Compound	Space group	Case	Method	Remark	Energy relative to the P3 ordering with 60% unlike pairs [meV/atom]
CsLaPbF6	P31c	P3 order with 100% unlike pairs	CAM-B3LYP	doubtful: it includes the strain energy of another functional's geometry	11.06